First-principles data

r2SCAN+rVV10 run on pristine Mo(110), band of the antisymmetric deformation of CH3 bonded to N (the lower in wavenumber of 2 such; 2 modes per cell) at the reacting site before the step NMe2* + H* → HNMe2 (earlier: HNMe2 dissociates at a bond to H), computational cell 1.1 nm² in area (remark: such values missed their lab check in r2SCAN+rVV10) finished: mean harmonic wavenumber weighted by IR intensity = 1383 cm⁻¹, harmonic freq. (deuterated, H → D) = 991 cm⁻¹
r2SCAN+rVV10 run on amorphous Si3N4 with 4.3 NH2 and 4.3 NH per nm², loss peak (mostly the antisymmetric N-H stretch of weakly hydrogen-bonded NH2 bonded to Si) in the infrared difference spectrum (after less before, reacting groups only, field normal to the surface, 20 cm-1 line width) of the step N-H* + SiMe3(NMe2) → N-SiMe3* + HNMe2, 1.2 nm² cell (remark: such values missed their lab check in r2SCAN+rVV10; one small patch, and a learned potential made the glass; the product may have lower forms) finished: harmonic vibrational wavenumber ν̃ = 3517 cm⁻¹
r2SCAN+rVV10 run on alpha-cristobalite SiO2 (101) surface carrying 4.9 × 10¹⁴ single silanols/cm², band of the bend of OH bonded to Si (mixed with the Si-O stretch of OH bonded to Si; one mode per cell) at the reacting site before the step O-Hf(OMe)3* + H2S → O-Hf(OMe)2(SH)* + MeOH (earlier: Hf(OMe)4 monomer binds at O-H and loses OMe as MeOH), computational cell 1.6 nm² in area (remark: such values missed their lab check in r2SCAN+rVV10) finished: harmonic vibrational wavenumber ν̃ = 900 cm⁻¹
rev-vdW-DF2 run on pristine Al(111), band of the C-H stretch of CH bonded to two C (4 modes per cell) at the reacting site after the step RuCp2 → Ru(C5H5)* + C5H5*, computational cell 1.1 nm² in area (remark: such values missed their lab check in r2SCAN+rVV10; the product may have lower forms) finished: mean harmonic wavenumber weighted by IR intensity = 3117 cm⁻¹
RPBE at r2SCAN's lattice run on o-hafnium oxide in No. 29, H_i–H_i center, charge -2, C1 symmetry, local vibrational mode: the 2nd highest of 6 finished: harmonic frequency calculated in the 96-atom host supercell with one k-point = 1587 cm⁻¹
r²SCAN run on wurtzite ZnO in P63mc, Ag on Zn's site next to Al on Zn's site, charge 0, C1 symmetry, local vibrational mode: the 2nd highest of 8 (remark: its lab check passed, but had no case like this) finished: ω_harm = 692 cm⁻¹
HSE06 at r2SCAN's lattice run on ZB gallium arsenide, Zn_Ga–O_As center, charge 0, C3v symmetry, local vibrational mode: the 2nd highest of 2 (remark: may lie within the host's longitudinal optical band) finished: harmonic frequency calculated in the 64-atom host supercell with one k-point = 293 cm⁻¹
HSE06 at r2SCAN's lattice run on wurtzite GaN in P63mc, B on Ga's site next to interstitial Ga, charge +1, Cs symmetry, local vibrational mode: the highest of 2, mainly a stretch of N-B finished: ω_harm = 1835 cm⁻¹
rev-vdW-DF2 run on pristine W(110), band of the skeletal bend at C bonded to two C, N and two W (mixed with the skeletal bend at W bonded to N and 10 W; the 2nd highest in wavenumber of 3 such; one mode per cell) at the reacting site after the step aniline → NHPh* + H* (aniline dissociates at a bond to H), computational cell 1.1 nm² in area (remark: such values missed their lab check in r2SCAN+rVV10; the product may have lower forms) finished: harmonic vibrational wavenumber ν̃ = 443 cm⁻¹
r²SCAN run on zinc blende SiGe, P_Ge–B_Ge center, an ordered alloy, charge 0, Cs symmetry, local vibrational mode: the 10th highest of 10, in a phonon gap (remark: its lab check passed, but had no case like this) finished: ω_harm = 250 cm⁻¹
rev-vdW-DF2 run on OH-terminated 4H-SiC(0001) (one OH per surface Si atom), band of the bend of OH bonded to Si (mixed with the Si-O stretch of OH bonded to Si; the lower in wavenumber of 2 such; one mode per cell) at the reacting site after the step O-H* + SiMe3(NMe2) → O-SiMe3* + HNMe2, computational cell 1.0 nm² in area (remark: an idealized termination; the product may have lower forms) finished: harmonic vibrational wavenumber ν̃ = 909 cm⁻¹
PBEsol run on pristine Ru(0001), band of the antisymmetric C-H stretch of CH3 bonded to N (the highest in wavenumber of 3 such; 2 modes per cell) at the reacting site after the step Ta(NMe2)5 → Ta(NMe2)4* + NMe2*, computational cell 1.0 nm² in area (remark: such values missed their lab check in r2SCAN+rVV10; another conformer than in r2SCAN+rVV10; the product may have lower forms) finished: mean harmonic wavenumber weighted by IR intensity = 3030 cm⁻¹
PBEsol run on NH2/H-terminated Si(100)-(2×1) (one of each per dimer, all NH2 on the same side of the dimer row), band of the C-C stretch of CH3 bonded to C (mixed with the rock of CH3 bonded to C; the higher in wavenumber of 2 such; one mode per cell) at the reacting site after the step N-H* + Hf(NEtMe)4 → N-Hf(NEtMe)3* + HNEtMe, computational cell 1.2 nm² in area (remark: the product may have lower forms) finished: harmonic vibrational wavenumber ν̃ = 1038 cm⁻¹
r²SCAN run on zinc blende gallium phosphide in No. 216, O_P–O_P center, charge -2, C1 symmetry, local vibrational mode: the 3rd highest of 5, shared by the defect's O and O (remark: the cell may be too small) finished: ω_harm = 462 cm⁻¹, harmonic frequency calculated in the 64-atom host supercell with one k-point = 467 cm⁻¹, harmonic frequency with ¹⁸O replacing ¹⁶O at both O sites of the defect = 439 cm⁻¹
r2SCAN+rVV10 run on hydroxylated α-Al2O3(1-102), with 4.1 terminal OH and 4.1 bridging OH per nm², band of the rock of CH3 bonded to Si (mixed with the antisymmetric Si-C stretch of CH3 bonded to Si; the 3rd highest in wavenumber of 3 such; 2 modes per cell) at the reacting site after the step O-H* + SiMe3(NMe2) → O-SiMe3* + HNMe2, 1.2 nm² cell (remark: such values missed their lab check in r2SCAN+rVV10; the product may have lower forms) finished: mean harmonic wavenumber weighted by IR intensity = 668 cm⁻¹, harmonic freq. (deuterated, H → D) = 515 cm⁻¹
PBEsol run on bare Cu(100), band of the Mo-Cl stretch of Cl bonded to Mo (one mode per cell) at the reacting site after the step MoO2Cl2 → MoO2Cl* + Cl*, 1.0 nm² cell (remark: such values missed their lab check in r2SCAN+rVV10; the product may have lower forms) finished: harmonic vibrational wavenumber ν̃ = 414 cm⁻¹
PBEsol run on hydroxylated monoclinic ZrO2(-111), with 4.5 bridging OH per nm², band of the Hf-Cl stretch of Cl bonded to Hf (one mode per cell) at the reacting site before the step O-HfCl3* + H2O → O-HfCl2(OH)* + HCl (earlier: HfCl4 binds at O-H and loses Cl as HCl), 1.3 nm² cell (remark: such values missed their lab check in r2SCAN+rVV10; less sure, as it couples to atoms that were held) finished: harmonic vibrational wavenumber ν̃ = 336 cm⁻¹
r²SCAN run on cubic aluminum arsenide, O_As defect, charge -1, Cs symmetry, local vibrational mode: the 5th highest of 8, mostly of atoms other than the defect's O, in a phonon gap (remark: its lab check passed, but had no case like this) finished: ω_harm = 260 cm⁻¹
RPBE at r2SCAN's lattice run on bixbyite indium oxide in No. 206, O_i–Si_In center, charge +2, C1 symmetry, local vibrational mode: the 2nd highest of 5, mainly a stretch of O-Si (remark: its lab check passed, but had no case like this) finished: ω_harm = 715 cm⁻¹
HSE06 at r2SCAN's lattice run on HfSiO4 (hafnium silicate) in No. 141, H_i–Ti_Hf center, charge 0, C1 symmetry, local vibrational mode: the highest of 3, mainly a stretch of O-H finished: ω_harm = 3469 cm⁻¹
PBEsol run on one-third dissociated H2S monolayer on zinc-blende ZnS(110) (one molecule per surface Zn, fragments SH and H), band of the wag of SH2 bonded to Zn (the lower in wavenumber of 2 such; 2 modes per cell) at the reacting site before the step S-H* + SiMe3(NMe2) → S-SiMe3* + HNMe2, computational cell 1.2 nm² in area finished: mean harmonic wavenumber weighted by IR intensity = 552 cm⁻¹
RPBE at r2SCAN's lattice run on C in Fd-3m, Al on C's site next to B on C's site, charge +1, nearly C3v symmetry, local vibrational mode: the 2nd highest of 2 finished: ω_harm = 1354 cm⁻¹
r2SCAN+rVV10 run on amorphous InGaZnO4 with 6.9 OH/nm², band of the Hf-O stretch of O bonded to Hf and two Zn (mixed with the Zn-O stretch of O bonded to Hf and two Zn; skeletal bend at Zn bonded to four O; one mode per cell) at the reacting site after the step O-HfCl3* + H2O → O-HfCl2(OH)* + HCl (earlier: HfCl4 binds at O-H and loses Cl as HCl), computational cell 1.2 nm² in area (remark: such values missed their lab check in r2SCAN+rVV10; one small patch, and a learned potential made the glass; other bonds also changed, which the equation doesn't show; the product may have lower forms) finished: harmonic vibrational wavenumber ν̃ = 747 cm⁻¹, harmonic freq. (deuterated, H → D) = 758 cm⁻¹
PBEsol run on iridium(111) carrying a quarter monolayer of oxygen in fcc hollows, (2×2), band of the bend of CH bonded to two C and Ru (the 6th highest in wavenumber of 6 such; 3 modes per cell) at the reacting site after the step Ru(EtCp)2 → C14H17Ru* + H* (Ru(EtCp)2 dissociates at a C-H bond of an ethyl's CH3), computational cell 1.0 nm² in area (remark: such values missed their lab check in r2SCAN+rVV10; the product may have lower forms) finished: mean harmonic wavenumber weighted by IR intensity = 790 cm⁻¹
r²SCAN run on rock salt magnesium oxide, F_O–B_Mg center, charge 0, Cs symmetry, local vibrational mode: the highest of 2 (remark: its lab check passed, but had no case like this) finished: ω_harm = 968 cm⁻¹, harmonic local-mode frequency with boron-10 substituted for the defect's boron-11 atom = 1001 cm⁻¹
PBEsol at r2SCAN's lattice run on zinc-blende GaSb in F-43m, Si on Sb's site next to a vacancy of Sb, charge 0, C1 symmetry, local vibrational mode: the 3rd highest of 3 finished: harmonic frequency calculated in the 64-atom host supercell with one k-point = 307 cm⁻¹
rev-vdW-DF2 run on clean AlN(10-10), band of the umbrella of CH3 bonded to N (mixed with the antisymmetric deformation of CH3 bonded to N; 7 modes per cell) at the reacting site after the step Hf(NMe2)4 → Hf(NMe2)3* + NMe2*, computational cell 0.9 nm² in area (remark: the product may have lower forms) finished: mean harmonic wavenumber weighted by IR intensity = 1388 cm⁻¹